Computed values

compound; symmetry; theory; reflectivity at 450 nm [%]; reflectivity at 550 nm [%]; reflectivity at 633 nm [%]; reflectivity at 650 nm [%]
BaCu2Bi2; P4/nmm; r2SCAN+rVV10; 51; 47; 44; 42
Au2AgGe; P4/mmm; r2SCAN; 63; 61; 62; 63